Crystal & Space group & Case & Theory & Maximum dynamically screened moment of a d shell in the paramagnetic state [Bohr magnetons] & Largest instantaneous d-electron local moment [Bohr magnetons] & Mass enhancement m*/m \\
\hline
CoNi2Se4 & C2/m & +1% biaxial strain in the (010) plane, other dimensions held & PBEsol+DMFT & 0.249 & 1.441 & 1.378 \\